Calculated properties

We ran r2SCAN on a Ga atom (bonded to 5 O at 1.89 to 2.02 Å) in a-InGaZnO4 obtained at a quenching rate of 3 K ps⁻¹ (defect-free, melt-quenched sample 8) (remark: such values missed their lab check; a learned potential made the glass) and found that its quadrupole interaction constant C_Q of the ⁷¹Ga nucleus is 12.0 MHz and its η (EFG) is 0.34.